Calculated properties

InGa2AlO6 (space group C2/c) by DFT-HSE06 → calculated bandgap 3.84 eV
CdSb2O5 (space group Pbca) by DFT-HSE06 → calculated bandgap 2.32 eV
BaGa(BO3)F2 (space group P6_3/m) by DFT-HSE06 → calculated bandgap 7.21 eV
Sr3Co2O6 (space group C2/m) by DFT-HSE06 → calculated bandgap 2.52 eV